Crystal & Case & Theory & Remark & Core-level Zr 3d5/2 binding-energy shift (relative to the substrate's own line) [eV] \\
\hline
hydroxylated m-ZrO$_{2}$(-111) at a bridging OH coverage of 4.5 nm⁻² & surface Zr atom (bonded to 6 O, and to C of the adsorbate; 1.8 Å below the adsorbate-free surface's top heavy atom) beside reacted CF2 (split into CHFO (with OH from the slab, on Zr) and F (on Zr)), coverage 0.75 per nm² & HSE06 ΔSCF on r2SCAN+rVV10 geometries & its lab check passed, but had no case like this; other products may be lower; less sure for a transition metal in a compound & -0.01 \\